First-principles data

revPBE run on TaNbP₂ (space group Pc), Pc configuration, 75% heteroatomic pairs (remark: doubtful: it includes the strain energy of another functional's geometry) finished: energy relative to the Pc order with 38% unlike pairs = -0.046 meV/atom